Simulation summary

hexagonal Ta2AsP(11-20) surface (space group P-6m2, hexagonal) (slab thickness = 8.3 Å) was studied in r2SCAN meta-GGA, where its E_vac − E_F equals 4.36 eV. Within DFT (PBE), trigonal NiCoAs2(11-20) surface (space group P-3m1, trigonal) (slab thickness = 3.6 Å) is found to have an E_vac − E_F of 4.78 eV. A slab cut parallel to the (111) plane of In2Pt (ca. 15 Å thick, outermost indium exchanged for tin) was studied in DFT (PBE), where its E_vac − E_F equals 4.31 eV. Within DFT (PBE), tetragonal AlCo2Ta(110) surface (space group P4/mmm, tetragonal) (slab thickness = 7.9 Å) is found to have an E_vac − E_F of 4.17 eV.